Simulation summary

| Formula | Symmetry | Case | Functional | Result |
|---|---|---|---|---|
| palladium sulfide (Pd₃S₂) | R32 | (101̄1) facet | DFT (r2SCAN) | γ_surf 0.61 J m-2 |
| lead gallium oxide (PbGa₂O₄) | Ama2 | - | HSE06 with independent particles | Abbe number from the HSE06 band structure 28.2; electronic contribution to the relative permittivity from HSE06 bands at the independent-particle level 3.56; optical absorption coefficient at 193 nm (HSE06 bands) 55.72 per μm |
| Zn2GeS4 | I-42m | - | DFT (r2SCAN) | theoretical density 3.70 g/cm³; formation energy with respect to competing phases 7 meV per atom; E_coh 3.37 eV/atom |
| potassium tin sulfide (K₂Sn₂S₅) | C2/c | - | r2SCAN+rVV10 | formation enthalpy -0.93 eV/atom |